Calculated properties

Sc2SnTe4 in Pnma, temperature: 300, bands: hse06, carriers: holes, doping: 19 / AMSET without the carriers' screening of phonons (r²SCAN's bands fitted to HSE06's, with spin-orbit coupling) / Seebeck coefficient with 10¹⁹ holes per cm³ at 300 K by AMSET 354 μV/K / peak power factor with holes at 300 K by AMSET 4.6 μW/(cm K²) / peak power factor with holes at 300 K by AMSET along the best axis 13.1 μW/(cm K²) / ratio of the best axis's peak power factor with holes at 300 K by AMSET to the worst axis's at that doping 42.3 / peak figure of merit with holes at 300 K for an assumed lattice 0.13
Ga2CuAsTe2 in I-4m2, #119, temperature: 300, bands: hse06, carriers: holes, doping: 19 / AMSET without the carriers' screening of phonons (r²SCAN's bands fitted to HSE06's, with spin-orbit coupling) / Seebeck coefficient with 10¹⁹ holes per cm³ at 300 K by AMSET 203 μV/K / peak power factor with holes at 300 K by AMSET 15.8 μW/(cm K²) / peak power factor with holes at 300 K by AMSET along the best axis 15.9 μW/(cm K²) / ratio of the best axis's peak power factor with holes at 300 K by AMSET to the worst axis's at that doping 1.0 / peak figure of merit with holes at 300 K for an assumed lattice 0.28
In2CdGeN4 in Pmn2_1, #31, temperature: 300, bands: hse06, carriers: holes, doping: 19 / AMSET without the carriers' screening of phonons (r²SCAN's bands fitted to HSE06's, with spin-orbit coupling) / Seebeck coefficient with 10¹⁹ holes per cm³ at 300 K by AMSET 348 μV/K / peak power factor with holes at 300 K by AMSET 9.7 μW/(cm K²) / peak power factor with holes at 300 K by AMSET along the best axis 11.4 μW/(cm K²) / ratio of the best axis's peak power factor with holes at 300 K by AMSET to the worst axis's at that doping 1.5 / peak figure of merit with holes at 300 K for an assumed lattice 0.22
chalcopyrite-type zinc germanium phosphide, temperature: 300, bands: hse06, carriers: holes, doping: 19 / AMSET (r²SCAN's bands fitted to HSE06's, with spin-orbit coupling) / Seebeck coefficient with 10¹⁹ holes per cm³ at 300 K by AMSET 270 μV/K